DFT results

1. Zn-In-Bi compound Zn₂InBi₂ (I4/mmm, #139): PET-OMAD-S (machine-learned potential) elastic tensor component C11 41.02 GPa, elastic tensor component C12 43.12 GPa, elastic tensor component C13 30.62 GPa, elastic tensor component C33 49.80 GPa, elastic tensor component C44 13.55 GPa
2. Na₂TiFCl₄ (P4/mmm, #123): SevenNet-l3i5 (machine-learned potential) elastic tensor component C11 42.97 GPa, elastic tensor component C12 5.83 GPa, elastic tensor component C13 6.31 GPa, elastic tensor component C33 109.6 GPa, elastic tensor component C44 -3.76 GPa
3. CaZnSeTe (R3m, #160): PET-MAD-S 1.6 (machine-learned potential) (remark: doubtful: the cell is unstable against strain in DFT) elastic tensor component C11 45.63 GPa, elastic tensor component C12 22.18 GPa, elastic tensor component C13 24.76 GPa, elastic tensor component C33 85.93 GPa, elastic tensor component C44 -8.15 GPa
4. K2PdBr6 (R-3): rev-vdW-DF2 (remark: doubtful: the cell is unstable against strain in DFT) elastic tensor component C11 20.90 GPa, elastic tensor component C12 18.94 GPa, elastic tensor component C13 13.90 GPa, elastic tensor component C33 27.46 GPa, elastic tensor component C44 2.95 GPa
5. gold vanadium fluoride AuVF₆ (R3̄, #148): r2SCAN meta-GGA (remark: doubtful: the cell is unstable against strain in DFT) elastic tensor component C11 29.64 GPa, elastic tensor component C12 22.15 GPa, elastic tensor component C13 21.13 GPa, elastic tensor component C33 33.93 GPa, elastic tensor component C44 -1.28 GPa
6. double perovskite Cs₂CuSbCl₆: MACE-MPA-0 (machine-learned potential) elastic tensor component C11 38.65 GPa, elastic tensor component C12 11.35 GPa, elastic tensor component C13 31.50 GPa, elastic tensor component C33 14.07 GPa, elastic tensor component C44 13.42 GPa
7. Ti-Co compound Ti₂Co (I4/mcm, #140): DFT (PBEsol) (remark: doubtful: the cell is unstable against strain in DFT) elastic tensor component C11 177.3 GPa, elastic tensor component C12 198.3 GPa, elastic tensor component C13 88.12 GPa, elastic tensor component C33 246.0 GPa, elastic tensor component C44 28.34 GPa
8. Ti-Co-Cu-Ni compound TiCoCuNi (F4̄3m, #216), in the unit cell of TiCoCuAl: PET-OMat-S (machine-learned potential) elastic tensor component C11 106.4 GPa, elastic tensor component C12 139.9 GPa, elastic tensor component C44 78.79 GPa
9. ZnSnO3 (P4/mbm): MACE-MPA-0 (machine-learned potential) elastic tensor component C11 206.6 GPa, elastic tensor component C12 138.1 GPa, elastic tensor component C13 108.1 GPa, elastic tensor component C33 421.7 GPa, elastic tensor component C44 -1013 GPa
10. La2Au3Al4Ge (P-4m2): PET-OMat-S (machine-learned potential) elastic tensor component C11 141.8 GPa, elastic tensor component C12 50.36 GPa, elastic tensor component C13 70.40 GPa, elastic tensor component C33 139.0 GPa, elastic tensor component C44 -21.38 GPa
11. palladium iridium nickel germanide PdIrNi₂Ge₂ (P6̄m2, #187): PET-OMat-S (machine-learned potential) elastic tensor component C11 73.32 GPa, elastic tensor component C12 395.5 GPa, elastic tensor component C13 108.7 GPa, elastic tensor component C33 253.8 GPa, elastic tensor component C44 12.89 GPa
12. InSb (P63/mmc): SevenNet-l3i5 (machine-learned potential) elastic tensor component C11 49.58 GPa, elastic tensor component C12 43.12 GPa, elastic tensor component C13 42.01 GPa, elastic tensor component C33 62.62 GPa, elastic tensor component C44 -0.56 GPa
13. Ni11Si5 (Pm-3m): MACE-MPA-0 (machine-learned potential) elastic tensor component C11 189.8 GPa, elastic tensor component C12 207.9 GPa, elastic tensor component C44 113.4 GPa
14. Ti₂N₂O (P3̄m1, #164): r2SCAN meta-GGA (remark: doubtful: the cell is unstable against strain in DFT) elastic tensor component C11 359.2 GPa, elastic tensor component C12 211.8 GPa, elastic tensor component C13 156.8 GPa, elastic tensor component C33 282.0 GPa, elastic tensor component C44 95.29 GPa
15. ZrPdPtTl (F-43m): SevenNet-0 (machine-learned potential) elastic tensor component C11 133.4 GPa, elastic tensor component C12 146.7 GPa, elastic tensor component C44 42.47 GPa
16. Ti-In compound Ti₃In (P4/mmm, #123): r2SCAN meta-GGA (remark: doubtful: the cell is unstable against strain in DFT) elastic tensor component C11 98.48 GPa, elastic tensor component C12 137.7 GPa, elastic tensor component C13 105.9 GPa, elastic tensor component C33 121.0 GPa, elastic tensor component C44 95.10 GPa